Na2Li2PbSb2, (10-11) slab, roughly 8 angstroms thick, using the ordered phase's crystallographic axes, outermost lithium atoms replaced by copper by DFT-r2SCAN → valence band maximum below the vacuum level 3.98 eV